Computed values

At the r2SCAN on HSE06 geometries level, a N-on-Ga antisite (N(Ga)) in gallium(III) nitride (charge +3, spin 1/2, about Cs symmetry, nucleus: N with 3 N at 1.30 to 1.39 Å, part of the defect, 2.92 Å from the atom with the most spin) (remark: in a test radical the isotropic part was over 25% off the all-electron value) shows an isotropic ¹⁴N hyperfine coupling a of 2.13 MHz and an axial ¹⁴N hyperfine coupling b (A∥ = a + 2b) of 0.68 MHz.

At the r2SCAN + transition-state theory with r2SCAN vibrations level, the Zr monovacancy on the Si termination of CrB-type ZrSi(010) (unreconstructed surface, lowest-energy termination) (remark: this method missed its lab check on pure metals' adatoms; uses lower magnetic states in which it wasn't relaxed) shows a log10 of the defect's own diffusion coefficient in cm²/s at 300 °C (across [001]) of -26.9, a log10 of the surface mass-transport diffusivity δD in cm³/s at 100 °C (across [001], stoichiometric crystal) of -76.0, a log10 of the surface mass-transport diffusivity δD in cm³/s at 300 °C (across [001], stoichiometric crystal) of -52.1 and a log10 of the surface mass-transport diffusivity δD in cm³/s at 400 °C (across [001], stoichiometric crystal) of -45.5.

According to transition-state theory on rev-vdW-DF2//r2SCAN+rVV10, the reaction H2O(g) → OH* + H* (dissociative adsorption; OH goes to the Si atom and H to the Ge atom) at the two atoms of one dimer (bare Si and bare Ge) on clean Si(001) 2×1 (2.36 nm² simulation cell) (remark: r2SCAN+rVV10 missed its lab check on barriers) has a log10 of the rate constant of crossing the barrier in s⁻¹ (from the adsorbed state, 800 °C) of 10.6 and a log10 of the rate constant of crossing the barrier in s⁻¹ (from the adsorbed state, 1000 °C) of 11.0.

At the RPA@PBEsol//r2SCAN+rVV10 level, dimethylamine (DMA) on clean Mo(110) (coverage 0.89 × 10¹⁴ cm⁻², molecular state) (remark: not checked against measurements) shows an adsorption energy (negative if bound) of -1.22 eV.

At the PBE0-D3(BJ)//ωB97X-D3(BJ) level, the electron-attachment-induced fragmentation of vapor-phase GeF3(OH) into GeF2(OH)⁻ and neutral F (remark: not checked against measurements) shows a thermochemical threshold energy at 0 K of 1.94 eV.

At the LAK on r2SCAN geometries level, an In atom (bonded to 6 O at 2.07 to 2.24 Å) in amorphous multicomponent oxide with In, Ga and Zn cations in a mole ratio of 3:1:2 (undefected host, quenched structure no. 3) (remark: such values missed their lab check, which had only other elements; a learned potential made the glass) shows a quadrupole coupling C_Q of ¹¹⁵In of -159 MHz.

According to rev-vdW-DF2, the reaction Rh(acac)(CO)2* → Rh(acac)(CO)* + CO* on Si-terminated MnP-type RhSi(011) (axes b < a < c) (acac: acetylacetonate) (remark: a lower path, on which other bonds change too, may exist) has a Rh-C distance in the transition state (breaking bond) of 3.02 Å, a magnitude of the transition state's imaginary frequency (rigid slab) of 410 cm-1, a net Bader charge on the adsorbate in the transition state of -1.33 e and a zero-point correction to the forward barrier of -0.02 eV.

At the r2SCAN-D4//ωB97X-D3(BJ) level, the CHF2⁺ + CF2 + 2e⁻ channel in electron ionization of gas-phase CHF2CF2 (parent molecule: 1,1,2,2-tetrafluoroethyl radical) (remark: not checked against measurements) shows a thermochemical threshold energy at 0 K of 11.29 eV.

At the ωB97M-V/SMD//B3LYP-D4 level, the first transition state in the aqueous cleavage of the Si-Si bond of SiH(SiH3)2-SiH3 (a cluster model of silicon) by OH⁻ with N(CH3)4⁺ (3 further explicit waters, etchant at 1 mol/L, its parts already together, associative path; at this point: Si-O forms) shows a Si-Si Wiberg bond order (bond to the leaving group) of 0.89, an intrinsic atomic orbital charge on the central Si of 0.17 e, an intrinsic atomic orbital charge on the leaving Si of 0.26 e and a Si-O Wiberg bond order (forming bond) of 0.16.

At the ωB97M-V//ωB97X-D3(BJ) level, gaseous O2CH⁻ (anion of: the neutral radical of the formato ligand) shows a ground-state spin multiplicity of 1.

According to PBEsol on HSE06 geometries, Si-site W (W(Si)) in 4H-carborundum in P63mc (4H polytype, charge 0, spin 1, on the quasi-cubic site of Si, about C3v symmetry, nucleus: C with 4 Si at 1.88 to 1.89 Å, 4.88 Å from the atom with the most spin, mean of 3 alike) has an isotropic ¹³C hyperfine coupling a of 2.35 MHz, an axial ¹³C hyperfine coupling b (A∥ = a + 2b) of 0.39 MHz and a net spin on the atom (in its Voronoi cell) of 0.007 electrons.

According to RPBE at r2SCAN's lattice, the Zn–C complex (Zn(Al)–C(Al)) in α-aluminium oxide (charge +2, C1 symmetry, local vibrational mode: the 3rd highest of 3, mostly of atoms other than the defect's C) (remark: its lab check passed, but had no case like this) has a harmonic wavenumber of 1033 cm-1.